With PBEsol ΔSCF on r²SCAN geometries, we obtain for the O-H pair (O_{i}–H_{i}) in quartz (SiO2) [P3_221, no. 154] (charge -1, atom: Si with 5 O at 1.67 to 1.75 Å, 1.4 Å from the defect) (remark: such values missed their lab check; the frozen core may make Si's shifts 10 to 20% too large) a Si 2p binding energy shift with respect to the pristine bulk of -1.76 eV. With DFT-PBEsol, we obtain for interstitial C at the Σ3 (112)[1-10] STGB in CsCl-structured RuAl (1.15 solute atoms per nm²) (remark: not checked against measurements) a segregation energy relative to the equivalent site in bulk RuAl (negative if bound), most stable site of -1.39 eV. With rev-vdW-DF2//r²SCAN+rVV10, we obtain for tetrakis(dimethylamido)hafnium adsorbed on a full inhibitor layer of acetylacetone (enol) (bound by Hacac → C5H7O2* + ½ H2; 2.5 per nm²) on clean Ru(0001) surface (1.57 nm² cell) (remark: not checked against measurements) an adsorption energy for molecular (undissociated) adsorption, negative if favorable of -0.83 eV. With DFT-r2SCAN, we obtain for an O atom (bonded to 1 In and 3 Zn; 3.14 Å from the defect) at interstitial H (charge +1; as a hydroxyl; nearest metals Zn at 2.4 Å, Ga at 2.5 Å, Zn at 2.7 Å, Zn at 2.7 Å and Zn at 2.7 Å) in amorphous In-Ga-Zn-O (In:Ga:Zn = 1:1:4) (remark: not checked against measurements; a learned potential made the glass; includes a lasting rearrangement of the glass; without the cell's charged background, about 0.2 eV higher per unit of positive charge; with the core hole its sign may differ) an O 1s XPS binding energy shift (initial-state approximation) referenced to the mean of all O sites in the defect-free film of 0.17 eV and an initial-state contribution to the O 1s binding energy shift, referenced to the same atom with no defect present of -0.15 eV. With PBE0-D3(BJ)//ωB97X-D3(BJ), we obtain for the gas-phase dissociative electron attachment e⁻ + SnMe2(SiH3) → SnMe(SiH3)⁻ + CH3 (remark: not checked against measurements) a thermochemical threshold Eth(0 K) of 0.42 eV. Calculations on a bilayer of H-MoSTe (S-Mo-Te from the bottom) on WSe2 midway between AbA BcB and AbA CaC stacking (sites lettered from the bottom, anions in capitals, strained to a common lattice) with optB86b-vdW (remark: not checked against measurements) yield an electrostatic potential jump from the vacuum below to the vacuum above of 1338.2 mV. Calculations on an isolated Hf adatom on single-layer MoS2 with HSE06//r²SCAN+rVV10 (remark: the same calculation in r2SCAN+rVV10 missed its lab check on barriers; the adatom is metastable, as it's lower once it enters or rearranges the surface; it may sink or react before it hops; assumes that the spin changes freely along the path) yield a surface migration energy by the hopping mechanism, easiest direction of 0.810 eV. Calculations on the Cl interstitial (Cl_{i}) in ZnO with DD-RSH-CAM (remark: a lower state may be missing; a further charge may be stable; this method missed its lab check) yield a max. stable charge state q of 1 e and a minimum stable charge q_min of -1 e.